First-principles data

Formula; Space group; System; Method; Remark; Work function [eV]
LaRu; P6₃/mmc, No. 194; (112̄0) face, 7.3 Å thick layer; PBEsol; -; 3.3
PtCu₂; I4₁/amd, No. 141; (001) face, 22.3 Å thick layer; vdW-DF3-opt2; -; 5.6
Co₄GaSe₈; F4̄3m, No. 216; (001) face, 15.0 Å thick layer; r2SCAN; -; 5.4
TaNi₂S₃; P2₁/m, No. 11; freestanding sheet, 1-layer slab; MS-PBEl; -; 5.3
PtPd8Sn2; Immm; (001) surface, 17.8 Å film; PBEsol; -; 4.9
barium disilicide; C2/m, No. 12; (010) face, 10.4 Å thick layer; HSE06; -; 3.3
Au₂Cu₃In; P6̄2m, No. 189; (101̄0) face, 4.2 Å thick layer; HSE06; doubtful; 4.6
Au₂Ga₂Sb; P6₃/mmc, No. 194; (0001) face, 6.4 Å thick layer; HISS+SOC; -; 4.3
V2Ru2Ga; Cmcm; (110) surface, 5.9 Å film; PBEsol; -; 4.0
Rh₅Zn; P4/mmm, No. 123; (101) face, 5.2 Å thick layer; EV93; -; 4.1
MnPd10; C2/m; (001) surface, 5.9 Å film; PBEsol; -; 5.0
Ta2Ru3Al; P4/mmm; (110) surface, 8.8 Å film; r2SCAN+rVV10; -; 4.7
NbCoGe; Pnma, No. 62; (001) face, 10.6 Å thick layer; PBEsol; -; 4.1
SrNiGe₃; I4mm, No. 107; (100) face, 4.3 Å thick layer; rev-vdW-DF2; -; 4.0
ScZrTe; P4/nmm, No. 129; (101) face, 10.9 Å thick layer; HISS; -; 3.2
Ag4Sn2Se5; R-3m; (10-11) surface, 7.2 Å film; BLYP; -; 4.9